Computed values

compound, symmetry, system, method, remark, semilocal ionization energy [eV], electron affinity χ from a semilocal functional [eV], lab value
cubic BaSnO3, -, "(100) face, against: InP", r²SCAN, from the mean of two faces 2.0 eV apart, 5.00, 3.44, "BaSnO3 (Pm-3m): ionisation energy 7.01 eV, electron affinity 3.91 eV"
Ca3Ti2O7, I4/mmm, (110) surface, r2SCAN+rVV10, about 1.2 eV less on a face of like energy; the crystal distorts in a learned potential, 6.24, 3.93, -
stannite Cu2CdSnTe4, -, "(102) face, against: Si", r2SCAN+rVV10, -, 4.82, 4.64, -
Ga1 O4 Sb1, Cmmm, (100) face, r2SCAN+rVV10, -, 8.38, 6.47, -
Bi2 S1 Se2, R-3m, "(0001) face, against: InP", r2SCAN+rVV10, -, 5.59, 5.15, -
O7 Sc2 Ti2, Fd-3m, (110) face, r2SCAN+rVV10, a learned potential puts a cut that couldn't be used 0.69 J/m² lower; the crystal distorts in a learned potential, 5.34, 2.55, -
Br1 F1 Sn1, P4/nmm, "(100) face, atoms: as cut", r2SCAN+rVV10, -, 6.10, 3.91, -
As4 Be1 Si2 Zn1, I-4, (110) face, r²SCAN, -, 5.33, 3.90, -
Ga4 O9 Sr3, P-1, (100) face, r2SCAN+D3, -, 5.52, 1.96, -
ordered CdTe0.25Se0.25S0.5, I-4, (102) face, r2SCAN+rVV10, -, 5.93, 4.76, -
Ga1 Li1 Mg2 S4, I-42m, (110) face, r2SCAN+rVV10, -, 6.78, 2.94, -
ordered As2Te0.75S2.25, P-1, (001) face, r2SCAN+rVV10, -, 5.16, 4.53, -
O5 P1 Sb1, C2/c, (100) face, r2SCAN+rVV10, -, 9.52, 5.78, -
As1 O1 Y1 Zn1, P4/nmm, "(100) face, against: water", r2SCAN+rVV10, -, 4.09, 2.48, -
Ruddlesden-Popper Ba2SnO4, -, (100) face, r2SCAN+rVV10, -, 4.64, 1.13, -
Cd1 Ga1 S1 Sb1, Pca2_1, "(010) face, against: water", r2SCAN+rVV10, -, 4.97, 3.81, -